Compound	Symmetry	System	Method	Remark	Lattice thermal conductivity within one 100 nm grain (a) [W/(m K)]	Lattice thermal conductivity within one 100 nm grain (b) [W/(m K)]	Lattice thermal conductivity within one 100 nm grain (c) [W/(m K)]
AgTiF6	P-1	at 300 K	r2SCAN meta-GGA	-	1.9	1.6	1.9
S2Sr	No. 140	at T = 600 K	r2SCAN meta-GGA	-	1.9	1.9	1.6
ordered Hf0.5Ti0.5O2	No. 1	at T = 300 K	r2SCAN meta-GGA	-	2.9	2.2	2.8
Mg3HgO4	Pmn21	at 300 K	r2SCAN meta-GGA	-	6.3	4.7	8.1
As4ClFrO6	No. 191	at T = 300 K	r2SCAN+rVV10	-	4.0	4.0	0.36
GaMgO4Rh	No. 91	at T = 600 K	r2SCAN meta-GGA	-	6.8	6.8	7.1
Zr2S	Pnnm	at 600 K	r2SCAN meta-GGA	metallic, and in good metals electrons carry most of the heat; by PBEsol, their part is 6.1 W/(m K) at 300 K; the lattice part leaves out scattering by electrons, so may be too high	2.1	1.9	4.5
ZnGaSnSb3	Imm2	at 600 K	r2SCAN+rVV10	-	3.6	3.5	2.1
BiCrGeO6	P42nm	at 600 K	r2SCAN+U	-	5.0	5.0	4.8
Br6OSr4	No. 186	at T = 600 K	r2SCAN+rVV10	-	0.50	0.50	0.49
RbCrCl3	P-1	at 300 K	r2SCAN+U+rVV10	-	0.92	0.45	0.46
MgGa2Se4	I-4	at 600 K	r2SCAN+rVV10	-	1.8	1.8	2.7
O4Pr4Se3	No. 38	at T = 600 K	r2SCAN meta-GGA	-	2.3	3.0	1.1
O8P2SrZr	No. 2	at T = 600 K	r2SCAN meta-GGA	-	1.4	1.1	1.1
AgBaSTe2Y	No. 63	at T = 300 K	r2SCAN+rVV10	-	1.8	0.96	1.4
MnO6Sc2Sn	No. 146	at T = 300 K	r2SCAN+U	-	5.1	5.1	5.0
Cl18Nb6Rb2V	No. 148	at T = 300 K	r2SCAN+U	-	0.86	0.86	0.95
ahlfeldite (NiSeO3·2H2O)	-	at T = 300 K	r2SCAN+U	-	3.1	2.1	2.2
BiGaNi2Zr2	No. 122	at T = 600 K	r2SCAN meta-GGA	-	3.2	3.2	2.6
As2Ca2Mn	No. 36	at T = 600 K	r2SCAN meta-GGA	-	1.6	0.97	1.3
triclinic BiNiO3	-	at T = 300 K	r2SCAN+U	-	2.4	2.2	2.1
HfZr2Se6	P-3m1	at 300 K	r2SCAN+rVV10	-	6.3	6.3	0.58
delafossite AgO2Yb	-	at T = 300 K	r2SCAN meta-GGA	-	7.7	7.7	9.2
HfO2	No. 61	at T = 300 K	r2SCAN meta-GGA	-	8.0	7.7	5.9
PbFCl-type FLaS	-	at T = 300 K	r2SCAN meta-GGA	-	3.6	3.6	3.3
AuF6Li	No. 148	at T = 300 K	r2SCAN meta-GGA	-	1.5	1.5	1.6
F7NbSr	No. 11	at T = 300 K	r2SCAN meta-GGA	-	1.1	1.1	1.1
BaCaO8Se2	No. 148	at T = 300 K	r2SCAN meta-GGA	-	1.5	1.5	1.4
BeTe	R-3m	at 600 K	r2SCAN+rVV10	-	8.5	8.5	0.62
Na2O7Sb4	No. 15	at T = 300 K	r2SCAN meta-GGA	-	0.87	1.1	1.6
Al2O10Rb2Si3	No. 43	at T = 300 K	r2SCAN meta-GGA	-	0.74	0.93	1.8
CaCuMg30O32	No. 123	at T = 600 K	r2SCAN meta-GGA	-	7.2	7.2	7.9